First-principles data

r²SCAN predicts that Ti7Sn3O20 (No. 65) has a computed E_gap of 2.09 eV.
r2SCAN+U gives Li2BaMnV2O8 (0001) (No. 147) (remark: may be polar) a surface energy γ of 1.84 J m-2.
r²SCAN gives Dy2MgTiO6 (111) (No. 14) a surface energy γ of 1.40 J m-2.
TASK gives BeSnP2 (I-42d) a computed direct–fundamental bandgap difference (TASK) of 0.21 eV.